At the r2SCAN on HSE06 geometries level, F(O)-Sc(Hf) in m-HfO2 (charge -1, spin 1/2, on the O site with 3 Hf at a mean 2.08 Å, about C1 symmetry, nucleus: O with 4 Hf at 2.12 to 2.28 Å, 2.13 Å from the atom with the most spin) shows a C_Q(¹⁷O) of 0.34 MHz and a site spin magnetisation (Voronoi-cell integration) of 0.084 electrons. According to r2SCAN on HSE06 geometries, Mg(Al)-Y(Al) in α-Al2O3 (R-3c) (charge 0, spin 1/2, about C1 symmetry, nucleus: O with 4 Al at 1.86 to 1.99 Å, 2.55 Å from the atom with the most spin) has a C_Q(¹⁷O) of 1.59 MHz and a site spin magnetisation (Voronoi-cell integration) of 0.061 electrons.